Calculated properties

GGA-PBEsol run on CoNiCu (100) surface in #44, slab thickness = 4.9 Å finished: density of states within about 0.2 eV of the Fermi level = 1.330 states/eV per atom, spin polarisation near the Fermi level = -77.67 %, largest spin moment on one atom = 1.850 μB
r²SCAN run on TaSiC2 in #156, V_Si⁰ center, supercell size: 36 atoms finished: density of states within about 0.4 eV of the Fermi level = 0.313 states/eV per atom
GGA-PBE run on Ta6NbSbN8O8 in #1 (remark: doubtful) finished: hole mass (harmonic mean over directions) = 1.973 m_e
DFT-LDA run on graphite (C) in P63/mmc, Si substituting for C (site 1 of 2), 1 in 36 (remark: doubtful: it includes the strain energy of another functional's geometry) finished: substitution energy = 3.97 eV
GGA-PBEsol run on In (indium) in #139, (101) surface, slab thickness = 16.2 Å (remark: doubtful) finished: density of states within about 0.2 eV of the Fermi level = 0.482 states/eV per atom
GGA-PBE run on zinc-blende ZnS in F-43m, (110) surface, 11.6 Å film finished: calculated smallest direct gap = 2.292 eV [lab value: bulk ZnS (sphalerite, F-43m): band gap = 3.7 eV (0 K)]
GGA-PBEsol run on wurtzite AlP in P63mc, (11-20) surface, 17.4 Å film finished: ionization potential = 5.69 eV
rev-vdW-DF2 run on Hf2VS3Te3 in #8, isolated sheet, N = 2 layers (remark: doubtful) finished: cleavage energy = 0.37 J/m2